ordered Cd<sub>2</sub>PdGa<sub>0.5</sub>Al<sub>0.5</sub> (P-6m2) was studied in DFT-r2SCAN, where its N(E) within ~0.2 eV of E<sub>F</sub> equals 0.214 states/eV per atom.
Within DFT-PBEsol, ordered Ta<sub>0.5</sub>Nb<sub>0.5</sub>W (Pmmm) (under biaxial strain of -1.5% in the (001) plane) is found to have a N(E) within ~0.2 eV of E<sub>F</sub> of 0.635 states/eV per atom, an average v<sub>F</sub> of 7.349 10⁵ m/s, an energy difference ΔE with respect to the unstrained lattice of 8.965 meV/atom and an average of the two in-plane principal stresses (tension taken as positive) of -5.907 GPa.
Sr<sub>2</sub>Cu<sub>2</sub>Al (R-3m) (under biaxial strain of +2.4% in the (0001) plane) was studied in DFT-HSE06, where its N(E) within ~0.2 eV of E<sub>F</sub> equals 0.522 states/eV per atom.
Within DFT-PBEsol, Ni<sub>2</sub>Co<sub>2</sub>PtAl<sub>5</sub> (C2/m) is found to have a N(E) within ~0.2 eV of E<sub>F</sub> of 0.584 states/eV per atom.
Within PBEsol+SOC, YFeB (P4/nmm) ((001)-plane biaxial strain: +3%, cell clamped out of plane) is found to have a N(E) within ~0.2 eV of E<sub>F</sub> of 1.045 states/eV per atom and a maximum local spin moment of 0.009 μ_B.
Hf2FeN (P63/mmc) was studied in LDA (VWN), where its N(E) within ~0.2 eV of E<sub>F</sub> equals 0.491 states/eV per atom, its spin polarization near E<sub>F</sub> equals 0.78 % and its maximum local spin moment equals 1.092 μ_B.
Within vdW-DF3-opt2, LiRuSe<sub>3</sub> (R-3) is found to have a N(E) within ~0.2 eV of E<sub>F</sub> of 0.811 states/eV per atom.
Within MS-PBEl, hexagonal Mn<sub>3</sub>Ge (P6<sub>3</sub>/mmc) (+0.75% [0001] uniaxial strain) is found to have a N(E) within ~0.2 eV of E<sub>F</sub> of 0.651 states/eV per atom, a spin polarization near E<sub>F</sub> of -15.82 % and a maximum local spin moment of 3.291 μ_B. In the lab, unstrained Mn3Ge (hexagonal, P63/mmc) shows an ordered moment of 2 μB (for Mn, neutron diffraction).
Within DFT-PBEsol, HfV<sub>3</sub>Mg<sub>2</sub>C<sub>2</sub> (P3m1) (keeping the HfV<sub>3</sub>Pb<sub>2</sub>C<sub>2</sub> lattice) is found to have a N(E) within ~0.2 eV of E<sub>F</sub> of 0.711 states/eV per atom.
Within AM05, ScZrFeGe<sub>2</sub> (C2/m) is found to have a N(E) within ~0.2 eV of E<sub>F</sub> of 0.717 states/eV per atom.
Within HSEsol, cubic vanadium nitride (under an applied pressure of 4 GPa) is found to have a N(E) within ~0.2 eV of E<sub>F</sub> of 0.606 states/eV per atom and an average v<sub>F</sub> of 6.237 10⁵ m/s.
Within WC, ScCuGa<sub>2</sub> (Cmcm) is found to have a N(E) within ~0.2 eV of E<sub>F</sub> of 0.436 states/eV per atom.
Within GFN1-xTB (tight binding), W2TiS2Se4 (P3m1) (-3.6% uniaxial strain along [11-20], other dimensions held) (remark: doubtful: it relaxed to a cell whose proportions differ from the given one's by over 8%) is found to have a N(E) within ~0.2 eV of E<sub>F</sub> of 0.562 states/eV per atom, an energy difference ΔE with respect to the unstrained lattice of 13.17 meV/atom and a uniaxial tensile stress (negative in compression) of -6.596 GPa.
Within DFT-r2SCAN, ScIr<sub>2</sub>Al (Fm-3m) is found to have a N(E) within ~0.2 eV of E<sub>F</sub> of 0.063 states/eV per atom, a G<sub>VRH</sub> of 119.8 GPa, a Hill Young's modulus E<sub>H</sub> of 302.8 GPa, a stiffness matrix element C11 of 369.1 GPa, a stiffness matrix element C12 of 135.5 GPa and a stiffness matrix element C44 of 121.9 GPa.
Ni<sub>2</sub>PdCuIn<sub>2</sub> (P3m1) was studied in vdW-DF2, where its N(E) within ~0.2 eV of E<sub>F</sub> equals 0.499 states/eV per atom.
Eu<sub>2</sub>PBr (R-3m) was studied in DFT-PBEsol (remark: doubtful: the average over energy may be far from the value at the Fermi level itself, and can even change the other way), where its N(E) within ~0.2 eV of E<sub>F</sub> equals 2.542 states/eV per atom.
ScNi2 (Fd-3m) (at 10 GPa) was studied in DFT (LDA), where its N(E) within ~0.2 eV of E<sub>F</sub> equals 0.615 states/eV per atom.
Within OFR2, CaLiGa<sub>3</sub> (I-4m2) is found to have a N(E) within ~0.2 eV of E<sub>F</sub> of 0.345 states/eV per atom.
Y<sub>2</sub>AgCd (P4/mmm) (under biaxial strain of +1.2% in the (001) plane) was studied in mBEEF, where its N(E) within ~0.2 eV of E<sub>F</sub> equals 0.659 states/eV per atom, its average v<sub>F</sub> equals 4.316 10⁵ m/s and its average of the two in-plane principal stresses (tension taken as positive) equals 1.303 GPa.
Within r2SCAN+D3(BJ), CaCuO<sub>2</sub> (Cmmm) (under an applied pressure of 16 GPa) is found to have a N(E) within ~0.2 eV of E<sub>F</sub> of 0.259 states/eV per atom.
Within DFT-PBEsol, Mg<sub>6</sub>SnAl (P4/mmm) (under biaxial strain of +0.5% in the (100) plane) is found to have a N(E) within ~0.2 eV of E<sub>F</sub> of 0.425 states/eV per atom, an energy difference ΔE with respect to the unstrained lattice of 0.348 meV/atom and an average of the two in-plane principal stresses (tension taken as positive) of 0.459 GPa.
Within MS-B86bl, Ti<sub>2</sub>ZrSe<sub>2</sub>Te<sub>4</sub> (P3m1) is found to have a N(E) within ~0.2 eV of E<sub>F</sub> of 0.513 states/eV per atom.
Within DFT-r2SCAN, Nb<sub>2</sub>WRu<sub>4</sub>Co (C2/m) is found to have a N(E) within ~0.2 eV of E<sub>F</sub> of 1.017 states/eV per atom.
Within SCAN, MnPdNiGa (I-4m2) (under biaxial strain of -1% in the (001) plane) is found to have a N(E) within ~0.2 eV of E<sub>F</sub> of 0.308 states/eV per atom, an average v<sub>F</sub> of 6.369 10⁵ m/s, a spin polarization near E<sub>F</sub> of 1.82 % and a maximum local spin moment of 3.776 μ_B.